Computed values

| compound | symmetry | case | functional | remark | harmonic mean of the directional hole effective masses [m_e] |
|---|---|---|---|---|---|
| beta-tridymite SiO2 | P63/mmc | +3% shear strain between [1-100] and [11-20] | PBEsol | doubtful | 1.539 |